Calculated properties

Q: What does DFT-HSE06 give for N on O's site next to Sb on Sn's site in rutile SnO2 [P42/mnm] (charge +1, spin 1/2, about Cs symmetry, nucleus: Sn with 5 O at 2.02 to 2.07 Å and 1 N at 2.14 Å, 2.14 Å from the atom with the most spin) (remark: the isotropic part lacks core polarization)?
A: The principal ¹¹⁹Sn hyperfine value (smallest in size) is 229 MHz, the principal ¹¹⁹Sn hyperfine value (middle in size) is 230 MHz and the principal ¹¹⁹Sn hyperfine value (largest in size) is 255 MHz.